Simulation summary

HSE06 on r2SCAN geometries gives substitutional N on the C site at the C-core vacancy-type Frank partial in silicon carbide (SiC) [P6₃mc] (4H polytype, Burgers vector 1/4[0001], line along ⟨11-20⟩, fault plane (0001), lowest core structure found, one defect per 12.3 Å of line) (remark: the same calculation in r2SCAN missed its lab check in Si) a defect–dislocation binding energy at EF = EV + 0.74 eV, positive for attraction of 0.83 eV and a defect–dislocation binding energy at EF = EV + 2.27 eV, positive for attraction of 0.86 eV.